First-principles data

Formula & Case & Method & Remark & Bader net atomic charge on the reacting H atom, transition state [e] \\
\hline
stepped (000$\bar{1}$) surface of 4H-SiC (bilayer step height), all other surface sites capped by H & reaction SiH3CH3(g) → SiH2CH3* + H* (dissociative adsorption) at two neighbouring atoms of a step's edge (bare Si and bare Si), periodic surface cell, 2.62 nm² & r2SCAN+rVV10 & its electronic state is in doubt & -0.69 \\